K5NaMnCl8 [Immm] by PBEsol -> mean K–neighbor distance (6 nearest neighbors) 3.081 Å